Relaxed structures from a DFT study of Co(acac)2 adsorbed on Si-terminated CoSi2(111) precovered with 8.1 H per nm²

They can include metastable forms and reference structures, such as a clean host or a free molecule. Learned potentials proposed many of the starting structures, and made any amorphous part.

A slab (Co48H12Si96), relaxed in rev-vdW-DF2 with the first 72 atoms held:
156
Lattice="13.1029 0 0 -6.5515 11.3475 0 0 0 25" pbc="T T F"
Si 4.368 0 6
Si 10.919 0 6
Si 1.092 1.891 6
Si 7.643 1.891 6
Si -2.184 3.783 6
Si 4.368 3.783 6
Si 1.092 5.674 6
Si 7.643 5.674 6
Si -2.184 7.565 6
Si 4.368 7.565 6
Si -5.46 9.456 6
Si 1.092 9.456 6
Co 2.184 0 6.772
Co 8.735 0 6.772
Co -1.092 1.891 6.772
Co 5.46 1.891 6.772
Co 2.184 3.783 6.772
Co 8.735 3.783 6.772
Co -1.092 5.674 6.772
Co 5.459 5.674 6.772
Co -4.368 7.565 6.772
Co 2.184 7.565 6.772
Co -1.092 9.456 6.772
Co 5.459 9.456 6.772
Si 0 0 7.544
Si 6.551 0 7.544
Si 3.276 1.891 7.544
Si 9.827 1.891 7.544
Si 0 3.783 7.544
Si 6.551 3.783 7.544
Si -3.276 5.674 7.544
Si 3.276 5.674 7.544
Si 0 7.565 7.544
Si 6.551 7.565 7.544
Si -3.276 9.456 7.544
Si 3.276 9.456 7.544
Si 2.184 0 9.088
Si 8.735 0 9.088
Si -1.092 1.891 9.088
Si 5.46 1.891 9.088
Si 2.184 3.783 9.088
Si 8.735 3.783 9.088
Si -1.092 5.674 9.088
Si 5.459 5.674 9.088
Si -4.368 7.565 9.088
Si 2.184 7.565 9.088
Si -1.092 9.456 9.088
Si 5.459 9.456 9.088
Co 0 0 9.861
Co 6.551 0 9.861
Co 3.276 1.891 9.861
Co 9.827 1.891 9.861
Co 0 3.783 9.861
Co 6.551 3.783 9.861
Co -3.276 5.674 9.861
Co 3.276 5.674 9.861
Co 0 7.565 9.861
Co 6.551 7.565 9.861
Co -3.276 9.456 9.861
Co 3.276 9.456 9.861
Si 4.368 0 10.633
Si 10.919 0 10.633
Si 1.092 1.891 10.633
Si 7.643 1.891 10.633
Si -2.184 3.783 10.633
Si 4.368 3.783 10.633
Si 1.092 5.674 10.633
Si 7.643 5.674 10.633
Si -2.184 7.565 10.633
Si 4.368 7.565 10.633
Si -5.46 9.456 10.633
Si 1.092 9.456 10.633
Si 0.002 0.005 12.166
Si 6.554 0.005 12.166
Si 3.279 1.895 12.166
Si 9.83 1.895 12.166
Si 0.003 3.787 12.159
Si 6.554 3.787 12.159
Si -3.273 5.678 12.166
Si 3.278 5.678 12.166
Si 0.003 7.569 12.166
Si 6.554 7.569 12.166
Si -3.273 9.46 12.159
Si 3.278 9.46 12.159
Co 4.373 0.009 12.963
Co 10.925 0.009 12.963
Co 1.098 1.893 12.962
Co 7.649 1.893 12.962
Co -2.185 3.788 12.962
Co 4.367 3.789 12.962
Co 1.097 5.683 12.963
Co 7.649 5.683 12.963
Co -2.178 7.567 12.962
Co 4.374 7.567 12.962
Co -5.461 9.462 12.962
Co 1.091 9.462 12.962
Si 2.19 0.003 13.709
Si 8.741 0.003 13.709
Si -1.086 1.901 13.708
Si 5.466 1.901 13.708
Si 2.183 3.789 13.709
Si 8.735 3.789 13.709
Si -1.086 5.676 13.709
Si 5.465 5.676 13.709
Si -4.362 7.575 13.708
Si 2.19 7.575 13.708
Si -1.092 9.463 13.709
Si 5.459 9.463 13.709
Si 4.383 0.026 15.222
Si 10.935 0.026 15.222
Si 1.108 1.866 15.222
Si 7.66 1.866 15.222
Si 4.338 3.784 15.222
Si 10.889 3.784 15.222
Si 1.107 5.7 15.222
Si 7.659 5.7 15.222
Si -2.168 7.539 15.222
Si 4.384 7.539 15.222
Si 1.062 9.457 15.222
Si 7.613 9.457 15.222
Co -1.087 1.899 16.129
Co 5.464 1.899 16.129
Co 2.176 3.783 16.131
Co 8.728 3.783 16.131
Co -1.088 5.667 16.131
Co 5.464 5.667 16.131
Co -4.363 7.573 16.129
Co 2.189 7.573 16.129
Co -1.099 9.456 16.131
Co 5.452 9.456 16.131
Co -4.363 11.341 16.131
Co 2.188 11.341 16.131
Si 0 0.001 16.612
Si 6.551 0.001 16.612
Si 3.277 1.891 16.612
Si 9.828 1.891 16.612
Si 0.001 3.783 16.606
Si 6.552 3.783 16.606
Si -3.276 5.675 16.612
Si 3.275 5.675 16.612
Si 0.001 7.565 16.612
Si 6.553 7.565 16.612
Si -3.275 9.457 16.606
Si 3.276 9.457 16.606
H -0.704 2.562 17.546
H 5.847 2.562 17.546
H 1.41 3.781 17.547
H 7.962 3.781 17.547
H -0.706 5.003 17.547
H 5.845 5.003 17.547
H -3.98 8.236 17.546
H 2.571 8.236 17.546
H -1.865 9.454 17.547
H 4.686 9.454 17.547
H -3.982 10.677 17.547
H 2.569 10.677 17.547

A slab (Co48H12Si96), relaxed in rev-vdW-DF2 with the first 72 atoms held:
156
Lattice="13.1029 0 0 -6.5515 11.3475 0 0 0 25" pbc="T T F"
Si 4.368 0 6
Si 10.919 0 6
Si 1.092 1.891 6
Si 7.643 1.891 6
Si -2.184 3.783 6
Si 4.368 3.783 6
Si 1.092 5.674 6
Si 7.643 5.674 6
Si -2.184 7.565 6
Si 4.368 7.565 6
Si -5.46 9.456 6
Si 1.092 9.456 6
Co 2.184 0 6.772
Co 8.735 0 6.772
Co -1.092 1.891 6.772
Co 5.46 1.891 6.772
Co 2.184 3.783 6.772
Co 8.735 3.783 6.772
Co -1.092 5.674 6.772
Co 5.459 5.674 6.772
Co -4.368 7.565 6.772
Co 2.184 7.565 6.772
Co -1.092 9.456 6.772
Co 5.459 9.456 6.772
Si 0 0 7.544
Si 6.551 0 7.544
Si 3.276 1.891 7.544
Si 9.827 1.891 7.544
Si 0 3.783 7.544
Si 6.551 3.783 7.544
Si -3.276 5.674 7.544
Si 3.276 5.674 7.544
Si 0 7.565 7.544
Si 6.551 7.565 7.544
Si -3.276 9.456 7.544
Si 3.276 9.456 7.544
Si 2.184 0 9.088
Si 8.735 0 9.088
Si -1.092 1.891 9.088
Si 5.46 1.891 9.088
Si 2.184 3.783 9.088
Si 8.735 3.783 9.088
Si -1.092 5.674 9.088
Si 5.459 5.674 9.088
Si -4.368 7.565 9.088
Si 2.184 7.565 9.088
Si -1.092 9.456 9.088
Si 5.459 9.456 9.088
Co 0 0 9.861
Co 6.551 0 9.861
Co 3.276 1.891 9.861
Co 9.827 1.891 9.861
Co 0 3.783 9.861
Co 6.551 3.783 9.861
Co -3.276 5.674 9.861
Co 3.276 5.674 9.861
Co 0 7.565 9.861
Co 6.551 7.565 9.861
Co -3.276 9.456 9.861
Co 3.276 9.456 9.861
Si 4.368 0 10.633
Si 10.919 0 10.633
Si 1.092 1.891 10.633
Si 7.643 1.891 10.633
Si -2.184 3.783 10.633
Si 4.368 3.783 10.633
Si 1.092 5.674 10.633
Si 7.643 5.674 10.633
Si -2.184 7.565 10.633
Si 4.368 7.565 10.633
Si -5.46 9.456 10.633
Si 1.092 9.456 10.633
Si 0.003 0.005 12.166
Si 6.555 0.005 12.166
Si 3.277 1.897 12.163
Si 9.832 1.897 12.165
Si 0 3.789 12.158
Si 6.555 3.787 12.159
Si -3.271 5.679 12.167
Si 3.275 5.679 12.164
Si 0.002 7.569 12.166
Si 6.556 7.57 12.166
Si -3.272 9.459 12.161
Si 3.277 9.462 12.16
Co 4.374 0.008 12.958
Co 10.925 0.012 12.962
Co 1.094 1.897 12.96
Co 7.652 1.894 12.959
Co -2.183 3.788 12.966
Co 4.365 3.792 12.958
Co 1.096 5.683 12.964
Co 7.65 5.683 12.962
Co -2.178 7.568 12.966
Co 4.372 7.566 12.958
Co -5.457 9.463 12.966
Co 1.088 9.463 12.965
Si 2.19 0.007 13.703
Si 8.741 0.004 13.71
Si -1.086 1.902 13.713
Si 5.466 1.902 13.701
Si 2.182 3.789 13.71
Si 8.736 3.789 13.71
Si -1.087 5.678 13.712
Si 5.467 5.68 13.707
Si -4.36 7.574 13.711
Si 2.188 7.576 13.709
Si -1.094 9.462 13.713
Si 5.459 9.463 13.703
Si 4.387 0.029 15.216
Si 10.935 0.027 15.222
Si 1.105 1.873 15.219
Si 7.66 1.866 15.218
Si 4.347 3.802 15.209
Si 10.893 3.776 15.226
Si 1.112 5.697 15.224
Si 7.657 5.692 15.221
Si 4.38 7.536 15.217
Si -2.175 7.55 15.233
Si 1.06 9.457 15.224
Si 7.617 9.461 15.23
Co -1.083 1.891 16.149
Co 5.463 1.906 16.111
Co 2.186 3.775 16.14
Co 8.731 3.777 16.133
Co -1.085 5.664 16.131
Co 5.463 5.671 16.132
Co 2.185 7.57 16.131
Co 8.736 7.554 16.134
Co -1.098 9.459 16.145
Co 5.444 9.453 16.112
Co -4.36 11.323 16.117
Co 2.185 11.343 16.131
Si 6.547 0.005 16.61
Si 3.284 1.887 16.599
Si 9.831 1.887 16.62
Si 0.006 3.781 16.606
Si 6.552 3.784 16.603
Si -3.271 5.667 16.612
Si 3.274 5.674 16.617
Si -0.002 7.564 16.618
Si 6.551 7.569 16.609
Si -3.294 9.457 16.607
Si 3.273 9.457 16.6
Si 6.557 11.327 16.61
H 2.617 0.598 17.534
H 5.825 2.562 17.535
H 7.96 3.772 17.547
H -0.699 5.008 17.547
H 5.847 5.003 17.547
H -3.989 8.222 17.549
H 2.574 8.237 17.544
H 4.692 9.454 17.535
H 2.573 10.677 17.546
H -0.711 2.579 17.558
H 1.425 3.776 17.552
H -1.892 9.454 17.554

A slab (Co48H12Si96), relaxed in rev-vdW-DF2 with the first 72 atoms held:
156
Lattice="13.1029 0 0 -6.5515 11.3475 0 0 0 25" pbc="T T F"
Si 4.368 0 6
Si 10.919 0 6
Si 1.092 1.891 6
Si 7.643 1.891 6
Si -2.184 3.783 6
Si 4.368 3.783 6
Si 1.092 5.674 6
Si 7.643 5.674 6
Si -2.184 7.565 6
Si 4.368 7.565 6
Si -5.46 9.456 6
Si 1.092 9.456 6
Co 2.184 0 6.772
Co 8.735 0 6.772
Co -1.092 1.891 6.772
Co 5.46 1.891 6.772
Co 2.184 3.783 6.772
Co 8.735 3.783 6.772
Co -1.092 5.674 6.772
Co 5.459 5.674 6.772
Co -4.368 7.565 6.772
Co 2.184 7.565 6.772
Co -1.092 9.456 6.772
Co 5.459 9.456 6.772
Si 0 0 7.544
Si 6.551 0 7.544
Si 3.276 1.891 7.544
Si 9.827 1.891 7.544
Si 0 3.783 7.544
Si 6.551 3.783 7.544
Si -3.276 5.674 7.544
Si 3.276 5.674 7.544
Si 0 7.565 7.544
Si 6.551 7.565 7.544
Si -3.276 9.456 7.544
Si 3.276 9.456 7.544
Si 2.184 0 9.088
Si 8.735 0 9.088
Si -1.092 1.891 9.088
Si 5.46 1.891 9.088
Si 2.184 3.783 9.088
Si 8.735 3.783 9.088
Si -1.092 5.674 9.088
Si 5.459 5.674 9.088
Si -4.368 7.565 9.088
Si 2.184 7.565 9.088
Si -1.092 9.456 9.088
Si 5.459 9.456 9.088
Co 0 0 9.861
Co 6.551 0 9.861
Co 3.276 1.891 9.861
Co 9.827 1.891 9.861
Co 0 3.783 9.861
Co 6.551 3.783 9.861
Co -3.276 5.674 9.861
Co 3.276 5.674 9.861
Co 0 7.565 9.861
Co 6.551 7.565 9.861
Co -3.276 9.456 9.861
Co 3.276 9.456 9.861
Si 4.368 0 10.633
Si 10.919 0 10.633
Si 1.092 1.891 10.633
Si 7.643 1.891 10.633
Si -2.184 3.783 10.633
Si 4.368 3.783 10.633
Si 1.092 5.674 10.633
Si 7.643 5.674 10.633
Si -2.184 7.565 10.633
Si 4.368 7.565 10.633
Si -5.46 9.456 10.633
Si 1.092 9.456 10.633
Si 0.005 0.004 12.168
Si 6.553 0.004 12.165
Si 3.279 1.895 12.167
Si 9.832 1.896 12.165
Si 0.003 3.787 12.161
Si 6.555 3.79 12.162
Si -3.273 5.679 12.166
Si 3.281 5.682 12.165
Si 0.003 7.572 12.161
Si 6.557 7.573 12.165
Si -3.276 9.463 12.16
Si 3.284 9.461 12.158
Co 4.372 0.006 12.968
Co 10.925 0.009 12.966
Co 1.098 1.895 12.965
Co 7.65 1.892 12.958
Co -2.182 3.788 12.964
Co 4.365 3.792 12.961
Co 1.101 5.682 12.957
Co 7.651 5.688 12.965
Co -2.183 7.571 12.956
Co 4.379 7.569 12.961
Co -5.458 9.462 12.97
Co 1.097 9.467 12.956
Si 2.187 0.005 13.715
Si 8.744 0.006 13.712
Si -1.084 1.901 13.712
Si 5.465 1.902 13.704
Si 2.184 3.786 13.711
Si 8.735 3.789 13.705
Si -1.086 5.683 13.7
Si 5.467 5.678 13.712
Si -4.361 7.578 13.718
Si 2.193 7.578 13.701
Si -1.089 9.46 13.705
Si 5.463 9.463 13.714
Si 4.389 0.018 15.233
Si 10.926 0.022 15.225
Si 1.096 1.885 15.231
Si 7.655 1.862 15.217
Si 4.335 3.79 15.22
Si 10.892 3.792 15.228
Si 1.122 5.69 15.207
Si 7.66 5.704 15.226
Si -2.175 7.546 15.212
Si 4.382 7.54 15.22
Si 1.079 9.476 15.206
Si 7.631 9.454 15.238
Co 2.176 0.006 16.134
Co 5.46 1.906 16.112
Co 12.006 1.886 16.134
Co 2.18 3.786 16.145
Co 8.721 3.781 16.112
Co -1.081 5.66 16.109
Co 5.461 5.674 16.134
Co 2.18 7.579 16.119
Co -1.109 9.452 16.124
Co 5.453 9.452 16.135
Co -4.359 7.566 16.165
Co 2.178 11.345 16.151
Si 6.529 0.005 16.617
Si 3.277 1.891 16.616
Si 9.823 1.896 16.616
Si -0.019 3.789 16.605
Si 6.55 3.786 16.595
Si 3.273 5.682 16.616
Si 9.832 5.657 16.614
Si 0.011 7.558 16.585
Si 6.555 7.566 16.628
Si -3.262 9.474 16.613
Si 3.274 9.457 16.603
Si 6.547 11.344 16.612
H -0.716 2.555 17.549
H 5.845 2.561 17.532
H 7.966 3.776 17.533
H 5.849 5.001 17.545
H -0.669 6.285 17.526
H 2.536 8.226 17.537
H -0.771 8.755 17.533
H 4.685 9.44 17.548
H 1.384 3.778 17.554
H -3.983 8.28 17.568
H -3.988 10.701 17.551
H 2.589 10.675 17.558

A slab (Co48H12Si96), relaxed in rev-vdW-DF2 with the first 72 atoms held:
156
Lattice="13.1029 0 0 -6.5515 11.3475 0 0 0 25" pbc="T T F"
Si 4.368 0 6
Si 10.919 0 6
Si 1.092 1.891 6
Si 7.643 1.891 6
Si -2.184 3.783 6
Si 4.368 3.783 6
Si 1.092 5.674 6
Si 7.643 5.674 6
Si -2.184 7.565 6
Si 4.368 7.565 6
Si -5.46 9.456 6
Si 1.092 9.456 6
Co 2.184 0 6.772
Co 8.735 0 6.772
Co -1.092 1.891 6.772
Co 5.46 1.891 6.772
Co 2.184 3.783 6.772
Co 8.735 3.783 6.772
Co -1.092 5.674 6.772
Co 5.459 5.674 6.772
Co -4.368 7.565 6.772
Co 2.184 7.565 6.772
Co -1.092 9.456 6.772
Co 5.459 9.456 6.772
Si 0 0 7.544
Si 6.551 0 7.544
Si 3.276 1.891 7.544
Si 9.827 1.891 7.544
Si 0 3.783 7.544
Si 6.551 3.783 7.544
Si -3.276 5.674 7.544
Si 3.276 5.674 7.544
Si 0 7.565 7.544
Si 6.551 7.565 7.544
Si -3.276 9.456 7.544
Si 3.276 9.456 7.544
Si 2.184 0 9.088
Si 8.735 0 9.088
Si -1.092 1.891 9.088
Si 5.46 1.891 9.088
Si 2.184 3.783 9.088
Si 8.735 3.783 9.088
Si -1.092 5.674 9.088
Si 5.459 5.674 9.088
Si -4.368 7.565 9.088
Si 2.184 7.565 9.088
Si -1.092 9.456 9.088
Si 5.459 9.456 9.088
Co 0 0 9.861
Co 6.551 0 9.861
Co 3.276 1.891 9.861
Co 9.827 1.891 9.861
Co 0 3.783 9.861
Co 6.551 3.783 9.861
Co -3.276 5.674 9.861
Co 3.276 5.674 9.861
Co 0 7.565 9.861
Co 6.551 7.565 9.861
Co -3.276 9.456 9.861
Co 3.276 9.456 9.861
Si 4.368 0 10.633
Si 10.919 0 10.633
Si 1.092 1.891 10.633
Si 7.643 1.891 10.633
Si -2.184 3.783 10.633
Si 4.368 3.783 10.633
Si 1.092 5.674 10.633
Si 7.643 5.674 10.633
Si -2.184 7.565 10.633
Si 4.368 7.565 10.633
Si -5.46 9.456 10.633
Si 1.092 9.456 10.633
Si 0.003 0.004 12.163
Si 6.556 0.008 12.168
Si 3.28 1.898 12.166
Si 9.83 1.896 12.168
Si 0.007 3.787 12.158
Si 6.555 3.788 12.167
Si -3.274 5.68 12.165
Si 3.281 5.679 12.164
Si 0.005 7.571 12.162
Si 6.555 7.57 12.167
Si -3.272 9.463 12.16
Si 3.28 9.461 12.16
Co 4.375 0.01 12.962
Co 10.929 0.009 12.962
Co 1.095 1.891 12.96
Co 7.648 1.899 12.974
Co -2.18 3.788 12.958
Co 4.373 3.791 12.965
Co 1.097 5.687 12.958
Co 7.645 5.681 12.969
Co -2.172 7.572 12.959
Co 4.376 7.568 12.966
Co -5.462 9.466 12.96
Co 1.091 9.46 12.96
Si 2.191 0.003 13.711
Si 8.742 0.004 13.702
Si -1.089 1.901 13.712
Si 5.465 1.903 13.714
Si 2.187 3.79 13.7
Si 8.739 3.792 13.711
Si -1.088 5.678 13.707
Si 5.466 5.677 13.718
Si -4.361 7.577 13.7
Si 2.192 7.576 13.71
Si -1.089 9.467 13.713
Si 5.461 9.463 13.715
Si 4.377 0.018 15.219
Si 10.947 0.019 15.222
Si 1.083 1.866 15.211
Si 4.349 3.783 15.233
Si 10.914 3.786 15.216
Si 1.084 5.704 15.209
Si 7.652 5.69 15.24
Si 4.386 7.542 15.225
Si -2.144 7.566 15.209
Si 1.066 9.447 15.22
Si 7.62 9.465 15.22
Si 7.654 1.884 15.254
Co 2.188 0.01 16.141
Co 5.47 1.899 16.139
Co 2.165 3.785 16.1
Co 8.745 3.777 16.127
Co -1.095 5.68 16.141
Co -4.343 7.585 16.097
Co 2.195 7.552 16.14
Co 2.203 11.321 16.095
Co -1.093 1.894 16.152
Co 5.487 5.658 16.16
Co 5.469 9.445 16.152
Co -1.085 9.47 16.154
Si 6.58 0.017 16.616
Si 3.268 1.908 16.601
Si 9.812 1.875 16.614
Si 0 3.789 16.602
Si 6.58 3.768 16.628
Si -3.277 5.691 16.6
Si 3.275 5.657 16.606
Si 0.009 7.57 16.628
Si 6.583 7.551 16.618
Si 3.283 9.445 16.597
Si -3.271 9.467 16.602
Si -6.55 11.345 16.631
H 1.441 3.792 17.528
H 9.085 4.469 17.546
H -0.712 5.017 17.549
H -3.975 8.213 17.526
H 2.575 8.221 17.546
H -3.987 10.689 17.55
H 2.561 10.684 17.525
H 4.691 1.909 17.554
H -0.676 2.567 17.557
H 4.685 5.639 17.565
H -1.874 9.441 17.558
H 4.678 9.474 17.556

A slab (C10Co49H26O4Si96), relaxed in rev-vdW-DF2 with the first 72 atoms held:
185
Lattice="13.1029 0 0 -6.5515 11.3475 0 0 0 27.5" pbc="T T F"
Si 4.368 0 6
Si 10.919 0 6
Si 1.092 1.891 6
Si 7.643 1.891 6
Si -2.184 3.783 6
Si 4.368 3.783 6
Si 1.092 5.674 6
Si 7.643 5.674 6
Si -2.184 7.565 6
Si 4.368 7.565 6
Si -5.46 9.456 6
Si 1.092 9.456 6
Co 2.184 0 6.772
Co 8.735 0 6.772
Co -1.092 1.891 6.772
Co 5.46 1.891 6.772
Co 2.184 3.783 6.772
Co 8.735 3.783 6.772
Co -1.092 5.674 6.772
Co 5.459 5.674 6.772
Co -4.368 7.565 6.772
Co 2.184 7.565 6.772
Co -1.092 9.456 6.772
Co 5.459 9.456 6.772
Si 0 0 7.544
Si 6.551 0 7.544
Si 3.276 1.891 7.544
Si 9.827 1.891 7.544
Si 0 3.783 7.544
Si 6.551 3.783 7.544
Si -3.276 5.674 7.544
Si 3.276 5.674 7.544
Si 0 7.565 7.544
Si 6.551 7.565 7.544
Si -3.276 9.456 7.544
Si 3.276 9.456 7.544
Si 2.184 0 9.088
Si 8.735 0 9.088
Si -1.092 1.891 9.088
Si 5.46 1.891 9.088
Si 2.184 3.783 9.088
Si 8.735 3.783 9.088
Si -1.092 5.674 9.088
Si 5.459 5.674 9.088
Si -4.368 7.565 9.088
Si 2.184 7.565 9.088
Si -1.092 9.456 9.088
Si 5.459 9.456 9.088
Co 0 0 9.861
Co 6.551 0 9.861
Co 3.276 1.891 9.861
Co 9.827 1.891 9.861
Co 0 3.783 9.861
Co 6.551 3.783 9.861
Co -3.276 5.674 9.861
Co 3.276 5.674 9.861
Co 0 7.565 9.861
Co 6.551 7.565 9.861
Co -3.276 9.456 9.861
Co 3.276 9.456 9.861
Si 4.368 0 10.633
Si 10.919 0 10.633
Si 1.092 1.891 10.633
Si 7.643 1.891 10.633
Si -2.184 3.783 10.633
Si 4.368 3.783 10.633
Si 1.092 5.674 10.633
Si 7.643 5.674 10.633
Si -2.184 7.565 10.633
Si 4.368 7.565 10.633
Si -5.46 9.456 10.633
Si 1.092 9.456 10.633
Si 6.546 0.011 12.164
Si 3.282 1.896 12.169
Si 9.823 1.889 12.178
Si -0.005 3.784 12.172
Si 6.554 3.78 12.17
Si -3.268 5.676 12.166
Si 3.277 5.679 12.175
Si -0.004 7.559 12.179
Si 6.564 7.576 12.18
Si -3.269 9.454 12.182
Si 3.28 9.465 12.182
Si -6.547 11.344 12.19
Co 4.365 0.008 12.947
Co 1.106 1.904 12.943
Co 4.375 3.78 12.944
Co 10.916 3.776 12.946
Co 1.085 5.669 12.949
Co 7.645 5.672 12.93
Co 4.378 7.575 12.949
Co 1.081 9.463 12.915
Co 10.915 0.015 12.969
Co 7.647 1.896 12.956
Co -2.179 7.566 12.966
Co -5.437 9.453 12.979
Si 2.188 0.002 13.717
Si -1.084 1.893 13.707
Si 5.465 1.89 13.733
Si 2.192 3.803 13.721
Si 8.736 3.785 13.714
Si -1.097 5.674 13.732
Si 5.461 5.684 13.694
Si -4.358 7.556 13.724
Si 2.181 7.572 13.686
Si -1.097 9.458 13.712
Si 5.472 9.469 13.719
Si 2.179 11.338 13.71
Si 1.138 1.948 15.211
Si 7.684 1.877 15.23
Si 10.897 3.726 15.215
Si 4.38 3.775 15.206
Si 7.611 5.644 15.194
Si 1.081 5.711 15.242
Si 4.373 7.579 15.24
Si 1.049 9.419 15.184
Si -2.209 11.322 15.219
Si 10.872 0.026 15.293
Si -2.162 7.592 15.273
Si -5.41 9.405 15.308
Co 5.436 5.645 16.036
Co 2.111 7.592 15.989
Co 2.187 0.025 16.079
Co -1.056 1.899 16.064
Co 5.451 1.87 16.128
Co 2.223 3.827 16.128
Co 8.71 3.759 16.094
Co -1.116 5.622 16.089
Co 8.726 7.481 16.066
Co -1.098 9.465 16.068
Co 5.486 9.501 16.069
Co 2.137 11.292 16.057
Si 0.018 0.012 16.48
Si 3.267 1.916 16.616
Si 0.039 3.777 16.585
Si 6.531 3.772 16.589
Si 9.805 5.633 16.563
Si 3.258 9.415 16.625
Si -0.004 11.324 16.576
Si 6.516 7.539 16.701
Si 9.833 1.833 16.807
Si 3.29 5.833 16.787
Si -0.009 7.541 16.807
Si -3.316 9.419 16.803
H 2.551 0.629 17.53
H 5.838 1.21 17.541
H -0.717 2.522 17.511
H 2.641 4.375 17.538
H 9.086 4.386 17.518
H 5.737 5.016 17.497
H -1.872 5.57 17.499
H 9.076 6.889 17.516
H -0.742 10.076 17.498
H 1.474 11.278 17.51
C 5.214 9.257 18.147
O 3.77 8.978 18.224
H 9.863 1.824 18.317
H -3.352 9.403 18.321
Co 2.805 7.33 18.483
C 6.051 8.056 18.564
H 4.812 11.294 18.828
C -0.244 7.358 18.886
H 7.025 8.403 18.947
H -1.329 7.31 19.048
C 5.42 10.421 19.112
H 6.48 10.722 19.145
O 1.697 5.994 19.152
C 0.449 6.127 19.286
C 5.528 6.989 19.422
H -1.29 4.878 19.545
H 7.427 5.971 19.502
C 0.373 8.553 19.498
O 1.608 8.707 19.49
O 4.319 6.67 19.557
H -1.473 9.669 19.642
H 0.282 4.092 19.939
C -0.293 5.026 19.982
C 6.551 6.152 20.146
H 5.116 10.107 20.129
C -0.51 9.57 20.163
H 0.004 10.538 20.218
H 6.111 5.197 20.459
H -0.434 5.302 21.043
H 6.908 6.692 21.039
H -0.724 9.231 21.192
